Computed values

Mo$_{2}$PtNi in P2/m
functional: GGA-PBE
Mo-site bond length averaged over the 12 nearest neighbours: 2.741 angstrom